Within PET-OMat-S (machine-learned potential), Hf substituting for Lu in Lu4NiGa12 (Im-3m) (1 in 8) is found to have a substitution energy of 0.7 eV.
Within hybrid DFT (HSE06), Pb₂CdSeTe₂ (P3m1, No. 156) is found to have an E_form of -0.5 eV atom⁻¹.
As substituting for Te (site 1 of 3) in MgCd5Te6 (P-4m2) (1 in 12) was studied in optPBE-vdW (remark: doubtful), where its total spin magnetic moment of the cell equals 0.407 μB and its largest atomic spin magnetic moment equals 0.086 μB.
Within DFT (PBEsol), a (11-20)-oriented surface of B₄PAs₂Sb (R3m, No. 160) (8.5 Å film) (remark: doubtful: the cell isn't fully relaxed) is found to have an ionization potential (IP) of 5.1 eV.
A (100)-oriented surface of TaNb₂Ru₅ (Pbam, No. 55) (13.5 Å film) was studied in DFT (LDA) (remark: doubtful: it includes the strain energy of another functional's geometry), where its E_surf equals 3.4 J m⁻².
Within optPBE-vdW, the (11-20) surface of Pd2NiGe4 (R-3m) (9.6 Å film) (remark: doubtful: it includes the strain energy of another functional's geometry) is found to have an E_surf of 0.9 J m⁻².
MnPt7Si2 (I4/mmm) was studied in HSE12s (remark: not the ground state), where its theoretical band gap Eg equals 0.0 eV.
Within WC, a (110)-oriented surface of VWSn (I4/mmm, No. 139) (4.5 Å film) (remark: doubtful: it includes the strain energy of another functional's geometry) is found to have an E_surf of 2.1 J m⁻².
Within BEEF-vdW, K₂NaNbO₄ (I-4, No. 82) (remark: doubtful: it includes the strain energy of another functional's geometry) is found to have an E_form of -2.3 eV atom⁻¹.
Within hybrid DFT (HSE06), a neutral Cu antisite on the In site in Cu₂BiInSe₄ (I-42m, No. 121) (32-atom cell, from the pure elements) (remark: doubtful: it includes the strain energy of another functional's geometry) is found to have a formation energy of 1.9 eV.
Pt substituting for Zn in ZnAl2O4 spinel (Fd-3m) (1 in 4) was studied in hybrid DFT (HSE06), where its substitution energy equals 6.1 eV.
A neutral vacant As site (6-fold site) in CaRh₆As₄ (P-6m2, No. 187) (33-atom cell) was studied in DFT (r2SCAN), where its average outward breathing displacement of the defect's nearest neighbours equals 0.045 Å and its largest host-atom relaxation distance equals 0.185 Å.